Computed values

* the first transition state in the aqueous cleavage of the B-O bond of B(OH)2-OSi(OH)3 (a cluster model of borosilicate glass) by OH⁻, 2 further explicit waters, etchant at 1 mol/L, associative path; at this point: B-O forms: B3LYP-D4/C-PCM distance between the central B and the leaving O 1.412 Å, imaginary frequency magnitude 175 cm^-1, internuclear distance of the nascent B–O bond 1.864 Å, forming bond–leaving group bond angle 99 °